Computed values

Within PET-MAD-S 1.6 (machine-learned potential), bromine replacing chlorine (BrCl) in cubic Rb2SbCl6 (#225) (1 in 24) is found to have a substitution energy of 0.11 eV.
Zn substituting for Li in Li2O (R-3m) (under +1.6% of biaxial strain in the (111) plane, 1 in 16) was studied in SevenNet-l3i5 (machine-learned potential), where its substitution energy equals 2.38 eV.
Si substituting for P in B2NP (P3m1) (1 in 9) was studied in DFT (r2SCAN), where its substitution energy equals 1.76 eV.
P substituting for S (site 2 of 3) in Zr2S3Se (P3m1) (1 in 12) was studied in PBE+D3(BJ), where its substitution energy equals 2.02 eV.
Within DFT (LDA), antimony replacing arsenic (SbAs) (site 1 of 5) in monoclinic Al4Ga2PAs5 (#8) (1 in 15) (remark: doubtful: it includes the strain energy of another functional's geometry) is found to have a substitution energy of 0.86 eV.
Within MACE-MPA-0 (machine-learned potential), tellurium replacing selenium (TeSe) in tetragonal thorium oxyselenide (#129) (1 in 8) is found to have a substitution energy of 1.09 eV.
Within DFT (PBE), Ni substituting for V in VMoN2 (P63/mmc) (1 in 8) is found to have a substitution energy of 4.38 eV.
Within PBE+D3(BJ), tungsten replacing molybdenum (WMo) in trigonal MoNbS2Se2 (#156) (1 in 4) is found to have a substitution energy of 0.26 eV.
Ni substituting for Zn in Be4PdZn (F-43m) (1 in 4) was studied in DFT (LDA), where its substitution energy equals -0.55 eV.
Within r²SCAN+rVV10, phosphorus replacing sulfur (PS) in alpha-germanium monosulfide (1 in 16) is found to have a substitution energy of 1.64 eV.
Germanium replacing phosphorus (GeP) in orthorhombic PAsO4 (#62) (1 in 8) was studied in DFT (LDA) (remark: doubtful: it includes the strain energy of another functional's geometry), where its substitution energy equals 4.86 eV.
Sulfur replacing carbon (SC) (next to 3 Nb and 3 Ti) in trigonal Al2NbTi3C2 (#156) (1 in 8) was studied in SevenNet-l3i5 (machine-learned potential), where its substitution energy equals 0.19 eV.
Within DFT (PBE), arsenic replacing sulfur (AsS) (next to 1 Cd and 3 Hg) in rhombohedral HgCdS2 (#160) (1 in 14) is found to have a substitution energy of 1.51 eV.
Within DFT (r2SCAN), strontium replacing yttrium (SrY) (site 3 of 3) in rhombohedral Sc4Y3N7 (#160) (1 in 9) is found to have a substitution energy of 3.98 eV.
Within LAK, chlorine replacing oxygen (ClO) (site 2 of 3) in theta-alumina (1 in 18) (remark: doubtful: it includes the strain energy of another functional's geometry) is found to have a substitution energy of 8.77 eV.
Within DFT (PBE), substitutional aluminum (AlCu) in face-centered cubic copper (1 in 27) (remark: doubtful) is found to have a substitution energy of -0.62 eV.
Molybdenum replacing tungsten (MoW) in trigonal WNbSe4 (#164) (1 in 6) was studied in MACE-MPA-0 (machine-learned potential) (remark: doubtful: it includes the strain energy of another functional's geometry), where its substitution energy equals -0.32 eV.
Within DFT (PBE), nitrogen replacing oxygen (NO) in tetragonal cupric oxide (#131) (1 in 16) is found to have a substitution energy of 2.61 eV.
Bromine replacing selenium (BrSe) (site 1 of 4) in monoclinic Mo4Se4TeS3 (#8) (1 in 8) was studied in PBE+D3(BJ), where its substitution energy equals 1.00 eV.
Within PET-OMat-S (machine-learned potential), Ni substituting for Al in ThAl2 (Fd-3m) (1 in 16) is found to have a substitution energy of -0.30 eV.
Ga substituting for Si (next to 1 Si and 3 Sn) in Si2GeSn (P3m1) (1 in 18) was studied in PET-OMat-S (machine-learned potential), where its substitution energy equals 0.18 eV.
Within DFT (PBE), selenium replacing arsenic (SeAs) (next to 1 Al and 3 In) in monoclinic Al2GaIn2As5 (#8) (1 in 15) (remark: doubtful) is found to have a substitution energy of -0.01 eV.
Sulfur replacing bromine (SBr) in vacancy-ordered double perovskite potassium hexabromoplatinate(IV) (1 in 24) was studied in DFT (LDA), where its substitution energy equals 2.07 eV.
Within PET-OMat-S (machine-learned potential), boron replacing silicon (BSi) (site 4 of 5) in rhombohedral SnSi13 (#146) (1 in 26) is found to have a substitution energy of 0.43 eV.
Within DFT (LDA), indium replacing gallium (InGa) (site 1 of 4) in triclinic AlGaP2 (#1) (1 in 8) is found to have a substitution energy of 0.51 eV.
Lead replacing sodium (PbNa) in rock salt sodium bromide (1 in 16) was studied in PBE+D3(BJ) (remark: doubtful: it includes the strain energy of another functional's geometry), where its substitution energy equals 4.09 eV.
Within SevenNet-l3i5 (machine-learned potential), nitrogen replacing sulfur (NS) in rhombohedral manganese sulfide (#166) (1 in 14) is found to have a substitution energy of 1.58 eV.
Niobium replacing zirconium (NbZr) in AuBe5-type Ni5Zr (#216) (1 in 4) was studied in DFT (r2SCAN) (remark: doubtful: it includes the strain energy of another functional's geometry), where its substitution energy equals 0.79 eV.
Within DFT (PBEsol), Ga substituting for Ni (6-fold site) in Ni3S4 (I41/amd) (1 in 12) is found to have a substitution energy of 0.00 eV.
Germanium replacing silicon (GeSi) in quartz (silica) (#154) (1 in 9) was studied in DFT (r2SCAN) (remark: doubtful: it includes the strain energy of another functional's geometry), where its substitution energy equals 4.10 eV.
Lanthanum replacing strontium (LaSr) in cubic PtSrSi (#198) (1 in 8) was studied in PET-OMat-S (machine-learned potential), where its substitution energy equals -0.45 eV.
Rubidium replacing barium (RbBa) in monoclinic CaBaSi4 (#10) (1 in 4) was studied in PET-OMat-S (machine-learned potential), where its substitution energy equals 1.43 eV.